## bare Ru(0001), RuO4 adsorbed on a full inhibitor layer of benzenethiol (bound by PhSH → C6H5* + S* + ½ H2; 1.9 per nm²), 1.57 nm² cell
r²SCAN+rVV10 results
remark: the inhibitors move aside, over an unknown barrier
shortest oxygen–ruthenium distance, from the molecule to the surface: 2.07 Å
z(Ru, precursor) − z(top heavy atom, undisturbed layer): 0.4 Å
Q_Bader(adsorbate): -1.96 e